{"compound": "reaction AlH(Me-amd)* → Al(Me-amd)* + H* on Al/Ru-terminated RuAl(110)", "system": "Me-amd: N,N'-dimethylacetamidinate", "method": "rev-vdW-DF2", "remark": "this method puts whole depositions too far uphill", "ΔE of reaction with adsorbates at infinite separation [eV]": 0.15}
{"compound": "the reaction CHCHC* → CHC* + CH* on Al-terminated Ni2Al3(10-11)", "method": "RPBE//rev-vdW-DF2", "remark": "not checked against measurements", "ΔE of reaction with adsorbates at infinite separation [eV]": -0.22}
{"compound": "otherwise clean InP(111)A-2×2", "system": "reaction CH3* + H* → CH4(g) (recombinative desorption) at two bonded surface atoms (In-CH3 and P-H), 1.80 nm² cell", "method": "rev-vdW-DF2//r²SCAN+rVV10", "remark": "not checked against measurements", "reaction energy with products at infinite separation [eV]": -0.42, "energy of reaction to the adsorbed products (desorption not included) [eV]": -0.53, "desorption energy of the volatile product [eV]": 0.11}
{"compound": "clean α-Al₂O₃(11̄02) surface", "system": "etch step (*F)2(*O)(*OH)2AlF → the surface without it + AlF3(g) (AlF3 leaving; once the site has reacted with 3 HF), 1.22 nm² cell", "method": "RPBE//r²SCAN+rVV10", "remark": "not checked against measurements; it's only for a move to another site; other bonds change too", "ΔEr with products still adsorbed [eV]": 0.20}
{"compound": "splitting of surface-bound Si₃H₈ into adsorbed SiH₃SiHSiH₃ and one hydrogen adatom on the silicon-terminated (111) face of NiSi₂ precovered with 8.7 chlorine atoms per square nanometer", "system": "1.15 nm² cell", "method": "r²SCAN+rVV10//rev-vdW-DF2", "remark": "not checked against measurements; the surface itself rearranges", "ΔE of reaction with adsorbates at infinite separation [eV]": 0.86}
{"compound": "reaction Zr(CH3O)(MeCp)2* → Zr(MeCp)2* + CH3O* on Si-terminated ZrSi2(021) (axes c < a < b)", "method": "rev-vdW-DF2", "remark": "this method puts whole depositions too far uphill", "ΔE of reaction with adsorbates at infinite separation [eV]": -0.60}
{"compound": "CCHCHCHC* → CHCHC* + CHC* on the Al/Cu-terminated θ-CuAl₂(101) surface", "method": "r²SCAN+rVV10//rev-vdW-DF2", "remark": "not checked against measurements", "ΔE of reaction with adsorbates at infinite separation [eV]": 0.47}
{"compound": "the reaction C2H6* → 2 CH3* on Pt(111)", "method": "RPBE//rev-vdW-DF2", "remark": "not checked against measurements", "ΔE of reaction with adsorbates at infinite separation [eV]": 0.22}
{"compound": "a-Hf₂Si₂O₅N₂", "system": "reaction Hf-N + HCl → Hf-Cl + H-N of one molecule with one Hf-N bond, at one 2.41 Å bond picked as typical, with the attacked Hf bonded to 5 O and 3 N, and the leaving N to 2 Si and 2 Hf at angles of 90°, 97° and 129° to the bond", "method": "r²SCAN on r²SCAN+rVV10 geometries", "remark": "the same calculation in r2SCAN+rVV10 missed its lab check on reaction energies; a learned potential made the glass; other bonds change too; the search is unsure in glasses with a metal; the molecule falls apart with no barrier; the attacked bond doesn't fully break", "energy of reaction from the separated gas molecule and glass, negative when energetically favored [eV]": 0.63}
{"compound": "reaction Al(iPr-amd)(C2H5)2* → Al(C2H5)2* + iPr-amd* on Al/Cu-terminated η2-CuAl(001) (axes b < c < a)", "system": "iPr-amd: N,N'-diisopropylacetamidinate", "method": "RPBE//rev-vdW-DF2", "remark": "this method puts whole depositions too far uphill", "ΔE of reaction with adsorbates at infinite separation [eV]": -1.21}
{"compound": "H-containing amorphous SiOCN (11 at.% H, simulated as Si₄₀O₄₀N₁₈C₁₀H₁₄)", "system": "reaction Si-O + HCl → Si-Cl + H-O of one molecule with one Si-O bond, at one 1.66 Å bond picked as typical, with the attacked Si bonded to 2 O, 1 N and 1 C, and the leaving O to 2 Si at an angle of 120° to the bond", "method": "rev-vdW-DF2 on r²SCAN+rVV10 geometries", "remark": "the same calculation in r2SCAN+rVV10 missed its lab check on reaction energies; the glass is a bond-switching model", "energy of reaction from the separated gas molecule and glass, negative when energetically favored [eV]": 1.93}
{"compound": "cyclo[C(CH₃)N(CH₃)SiN(CH₃)]* → SiN(C(CH₃)(NCH₃))(CH₃)* on Co(0001)", "method": "r²SCAN+rVV10//rev-vdW-DF2", "remark": "not checked against measurements", "ΔE of reaction with adsorbates at infinite separation [eV]": -0.28}
{"compound": "Ti(CH₂)(CH₃)(ads) → Ti(CH₃)(ads) + CH₂(ads) on mixed-terminated (Si/Ti) Ti₅Si₃(0001)", "method": "RPBE//rev-vdW-DF2", "remark": "this method puts whole depositions too far uphill; the program warned about an electronic state", "ΔE of reaction with adsorbates at infinite separation [eV]": -0.18}
{"compound": "surface reaction SiF₃N(CH₃)₂_ads → SiF₂N(CH₃)₂_ads + F_ads on CoSi₂(110), Co/Si termination", "method": "rev-vdW-DF2", "remark": "not checked against measurements", "ΔE of reaction with adsorbates at infinite separation [eV]": -0.56}
{"compound": "β-Si₃N₄(0001) at surface densities of 6.0 Cl nm⁻² and 6.0 NH nm⁻²", "system": "etch step (*N)2(*NH)SiCl + H2O(g) → (*N)2SiCl(OH)···*NH2 (H2O adding across the Si-N back bond (to *NH)), 1.50 nm² cell", "method": "rev-vdW-DF2//r²SCAN+rVV10", "remark": "not checked against measurements; other bonds change too; the product isn't quite the equation's", "product energy minus the sum of the isolated reactant energies [eV]": 0.04}
{"compound": "*HCOOH → *COOH + *H on Ir(211) predosed with fluorine to 12.8 atoms nm⁻²", "system": "1.09 nm² cell", "method": "optB88-vdW//rev-vdW-DF2", "remark": "not checked against measurements", "ΔE of reaction with adsorbates at infinite separation [eV]": 0.09}
{"compound": "CH₂OH* → CHOH* + H* on the Mo/Si-terminated (110) surface of tetragonal MoSi₂", "method": "optB88-vdW//rev-vdW-DF2", "remark": "not checked against measurements", "ΔE of reaction with adsorbates at infinite separation [eV]": 0.26}
{"compound": "otherwise clean 2×1-reconstructed Si(001) under an in-plane strain of +1.5%", "system": "reaction SiH2Cl* → SiHCl* + H* (decomposition of an adsorbed fragment; the group's H moves to a surface Si atom that is two bonds from its site) at the two atoms of one dimer (Si-SiH2Cl and Si-Cl), 2.44 nm² cell", "method": "HSE06-D3(BJ)//r²SCAN+rVV10", "remark": "not checked against measurements; a bare dimer is flat rather than buckled in some state; a ligand bridges two atoms, which the equation doesn't show; a state may be no true minimum; its electronic state is in doubt; on this stretched face a flat dimer may be lower; the reference surface relaxed to a lower form", "reaction energy [eV]": 0.23}
{"compound": "reaction CH₃C(O)CC(CH₃)O* → CH₃CCC(CH₃)O* + O* on Al/Rh-terminated RhAl(110) precovered with 5.9 O per nm²", "system": "1.01 nm² cell", "method": "rev-vdW-DF2", "remark": "not checked against measurements; the surface itself rearranges", "ΔE of reaction with adsorbates at infinite separation [eV]": -0.53}
{"compound": "elementary step Rh(1,3-cyclohexadiene)* + O* → Rh* + cyclo[CH(O)CHCH₂CH₂CHCH]* over Rh(100)", "system": "chd: 1,3-cyclohexadiene", "method": "RPBE//rev-vdW-DF2", "remark": "this method puts whole depositions too far uphill", "ΔE of reaction with adsorbates at infinite separation [eV]": 0.60}
{"compound": "amorphous HfAl2O5", "system": "reaction Al-O + HCl → Al-Cl + H-O of one molecule with one Al-O bond, at one 1.68 Å bond picked as typical, with the attacked Al bonded to 4 O, and the leaving O to 2 Al at an angle of 139° to the bond", "method": "rev-vdW-DF2 on r²SCAN+rVV10 geometries", "remark": "the same calculation in r2SCAN+rVV10 missed its lab check on reaction energies; a learned potential made the glass; other bonds change too; the search is unsure in glasses with a metal; the molecule falls apart with no barrier; the attacked bond doesn't fully break", "energy of reaction from the separated gas molecule and glass, negative when energetically favored [eV]": 1.60}
{"compound": "a-Y₂Si₂O₇", "system": "reaction Si-O + NH3 → Si-NH2 + H-O of one molecule with one Si-O bond, at one 1.61 Å bond picked for a low transition state, with the attacked Si bonded to 4 O, and the leaving O to 1 Si and 2 Y at angles of 88° and 141° to the bond", "method": "rev-vdW-DF2 on r²SCAN+rVV10 geometries", "remark": "the same calculation in r2SCAN+rVV10 missed its lab check on reaction energies; a learned potential made the glass; other bonds change too; the search is unsure in glasses with a metal; the attacked bond doesn't fully break", "energy of reaction from the separated gas molecule and glass, negative when energetically favored [eV]": 0.13}
{"compound": "*CH₃C(CH₂)CH₃ → *CH₃C(CH₂)CH₂ + *H on NiAl(100) (Al-terminated)", "method": "rev-vdW-DF2", "remark": "not checked against measurements", "ΔE of reaction with adsorbates at infinite separation [eV]": -0.38}
{"compound": "(100) HfF₄", "system": "ligand transfer F* + CH3COOH → CH3COO* + HF, which hands CH3COO to a top Hf atom (originally bonded to 6 F), 1.52 nm² cell", "method": "ωB97M-V//r²SCAN+rVV10", "remark": "not checked against measurements; the product has a lower form", "energy of the separated products relative to the separated reactants [eV]": -0.31, "energy to desorb the gaseous product [eV]": 0.77}